Calculations on Na₃SiO₃(OH)·H₂O in P2₁/c with r2SCAN yield an electron effective mass m* of 0.48 m₀.
With r2SCAN+rVV10, we obtain for SbAsSe₃ in P2₁/m an electron effective mass m* of 0.31 m₀.
Calculations on BSeF in R3m with r2SCAN+rVV10 yield an electron effective mass m* of 0.38 m₀.
Calculations on BiAmO₃ in C2/m with r2SCAN yield an electron effective mass m* of 5.20 m₀.
Calculations on Bi5FeTi3O15 in P21 with r2SCAN+U yield an electron effective mass m* of 14.00 m₀.
With r2SCAN, we obtain for Sr₅O(PO₄)₃ in P6₃/m an electron effective mass m* of 21.00 m₀.
Calculations on Ba₃MnUS₆ in R3̄c with r2SCAN+rVV10 yield an electron effective mass m* of 27.00 m₀.
Calculations on Ca2ZnRhO6 in C2/m with r2SCAN yield an electron effective mass m* of 2.00 m₀.
Calculations on DyScO₂Se in P2₁/m with r2SCAN yield an electron effective mass m* of 0.79 m₀.
Calculations on CsRbTl₂Cl₈ in I4̄ with r2SCAN+rVV10 yield an electron effective mass m* of 0.89 m₀.
With r2SCAN+rVV10, we obtain for DyCl3 in Cmcm an electron effective mass m* of 1.10 m₀.
Calculations on TlBa₂InO₅ in Ima2 with r2SCAN yield an electron effective mass m* of 0.29 m₀.